Calculated properties

r2SCAN+rVV10 with HSE06 band edges predicts that the Rh(111)/ZnF2(100) interface has an n-SBH of 2.14 eV. r2SCAN+rVV10 gives Bi2Te3(0001) (R-3m) grown on Ge2ON2(110) (Cmc21) a W_sep of 0.49 J/m2, a minimum atom–atom distance between film and substrate of 2.70 Å and an interface dipole potential step ΔV of -1.19 eV.